crystal, space group, case, functional, remark, result
Ca₂AsH, "P4/nmm, no. 129", -, rSCAN, doubtful: it includes the strain energy of another functional's geometry, enthalpy of formation -1.11 eV atom⁻¹
Ba₃ZrTi₂O₉, "Pmm2, no. 25", +3% (010) biaxial strain, r²SCAN, doubtful, hole effective mass (harmonic mean over directions) 1.447 m_e
CaYLi₂Pb₂, "P-3m1, no. 164", -, r²SCAN, -, enthalpy of formation -0.64 eV atom⁻¹
HgZnSSe, R3m, +3% biaxial strain in the (0001) plane, Stillinger-Weber (force field), -, lowest zone-center optical phonon frequency (negative if imaginary) 74.46 cm^-1
Sc₄SeO₂, "R-3m, no. 166", -, GGA-PBEsol, -, enthalpy of formation -2.15 eV atom⁻¹
HfIrFeB₂, "I-4m2, no. 119", -, GGA-PBEsol, -, V/N 11.1 Å3/atom
Mg3WPd12, P4/mmm, at 12 GPa, HSE, -, average DOS within approximately ±0.4 eV of the Fermi level 0.434 states/eV per atom
CuAl₃As₂Se₂, "P-4m2, no. 115", -, PET-OMat-S (machine-learned potential), -, lowest zone-center optical phonon frequency (negative if imaginary) 60.79 cm^-1
Sn3SeTe2, P-3m1, -, BLYP, -, V/N 34.4 Å3/atom
Mg2SeS, P-4m2, -1% uniaxial strain along [100], r²SCAN, -, electron effective mass m* 0.27 m_e
TaCoIrAl₅, "Pmm2, no. 25", -, MACE-MPA-0 (machine-learned potential), -, V/N 14.3 Å3/atom
CuSnGeO₅, "C2/c, no. 15", -, r²SCAN, -, enthalpy of formation -1.51 eV atom⁻¹
Cs₂CdTe₂, "Ibam, no. 72", -, SevenNet-0+D3(BJ) (machine-learned potential), -, G_VRH 6.02 GPa; polycrystalline Young's modulus (Hill) 15.67 GPa; Poisson's ratio (Hill) 0.301; vL (polycrystal) 2.120 km/s; polycrystalline shear wave velocity 1.131 km/s; θD from elastic constants 106.0 K
C₂H₈CdN₂O₄Te₂, "P2₁/c, no. 14", pressurized to 8 GPa, r²SCAN, -, hole effective mass (harmonic mean over directions) 1.371 m_e
zinc-blende magnesium sulfide, -, -, HISS, -, calculated Eg 5.09 eV
Pt₇Pd₂, "P-31m, no. 162", -, PET-OMat-S (machine-learned potential), -, incompressibility 227 GPa